According to r2SCAN meta-GGA, Cu on Si's site at the 30° Shockley partial in Si in Fd-3m (Burgers vector 1/6⟨112⟩, line along ⟨110⟩, glide plane (111), core structure: glide set, with its core atoms paired along the line, one defect per 15.4 Å of line) has a nearest-neighbor distance of Cu at the dislocation core, charge state -1 of 2.30 Å, a Löwdin atomic charge of Cu at the dislocation core (defect charge state -1) of 0.77 e, a distance r from the core center, most stable site, charge state -1 of 2.0 Å and a percentage excess in Voronoi volume, in the pristine core, at its preferred site in charge state -1 of 8.2 %.
According to r2SCAN meta-GGA, Cu_Ga at the Sb core of the 90° Shockley partial dislocation in gallium antimonide (GaSb) in #216 (Burgers vector 1/6⟨112⟩, line along ⟨110⟩, glide plane (111), core structure: glide set, with the double-period reconstruction, one defect per 17.3 Å of line) has a nearest-neighbor distance of Cu at the dislocation core, charge state -2 of 2.51 Å, a Löwdin atomic charge of Cu at the dislocation core (defect charge state -2) of 0.66 e, a distance r from the core center, most stable site, charge state -2 of 1.2 Å and a percentage excess in Voronoi volume, in the pristine core, at its preferred site in charge state -2 of 2.3 %.